Simulation summary

DFT-PBEsol gives CrAg5 (C2/m) a density of states within about 0.4 eV of the Fermi energy of 0.381 states/eV per atom and a largest atomic spin magnetic moment of 3.440 Bohr magnetons.